formula & space group & method & remark & energy of mixing from PbSe and PbTe in the Fm-3m structure [meV/atom] \\
\hline
Pb2TeSe & P4/mmm & rev-vdW-DF2 & doubtful: it includes the strain energy of another functional's geometry & 35.13 \\